First-principles data

Compound & Symmetry & System & Theory & Remark & Result \\
\hline
trigonal PtFeBaO₆ & P-31c & no spin & rSCAN & - & N(E) within ~0.4 eV of E_F 0.685 states/eV per atom \\
triclinic C₉H₅F₃MoO₃ & P1 & at 8 GPa & r2SCAN+D3(BJ)-ATM & doubtful & hole conductivity effective mass (directional harmonic mean) 4.616 m0 \\
hexagonal Al₃Co₆Y₂B & P-6m2 & on the lattice of Y2Ir6Al3B & mTASK & - & N(E) within ~0.4 eV of E_F 0.410 states/eV per atom; spin polarization near the Fermi level 11.04 %; highest spin moment of any atom 1.764 μB \\
rhombohedral CrMn₂GeS₆ & R3 & +4.5% uniaxial strain along [0001], other dimensions held & MACE-MPA-0 (machine-learned potential) & - & strain-induced change in total energy 9.896 meV atom⁻¹; σ (uniaxial, tension positive) 3.860 GPa \\
PtPd2Zn6 & C2/m & -2.25% biaxial strain in the (001) plane & LDA (VWN) & - & calculated VBM–CBM gap 0.00 eV \\
trigonal Ni₂RhMo₇ & P3m1 & on the lattice of Ru7RhNi2 & v2-sregTM & - & N(E) within ~0.2 eV of E_F 0.936 states/eV per atom \\
tetragonal VSr₂O₄ & I4/mmm & on the lattice of Sr2SiO4 & DFT-LDA & - & N(E) within ~0.2 eV of E_F 0.314 states/eV per atom; spin polarization near the Fermi level 68.62 %; highest spin moment of any atom 0.530 μB \\
WV4 & I4/m & +1% biaxial strain in the (001) plane & DFT (r2SCAN) & - & N(E) within ~0.2 eV of E_F 1.353 states/eV per atom; strain-induced change in total energy 3.009 meV atom⁻¹; average in-plane stress (σ_xx + σ_yy)/2 (tensile > 0) 3.326 GPa \\
tetragonal Al₂GaZr & P4/mmm & - & DFT-LDA & - & E_form -0.51 eV atom⁻¹ \\
tetragonal Cr₂AgScO₈ & I-4m2 & at 12 GPa & DFT (PBEsol) & - & volume per atom 11.2 A^3/atom \\
orthorhombic CuCo₅Ni₂ & Cmmm & on the lattice of Pt2Co5Cu & DFT (PBEsol) & - & magnetization M 1.23 Bohr magnetons per atom \\
trigonal RuAgRbCl₆ & P312 & - & hybrid DFT (HSE06) & doubtful: the run may have ended in a false, metastable or unconverged electronic or spin state & calculated VBM–CBM gap 0.00 eV \\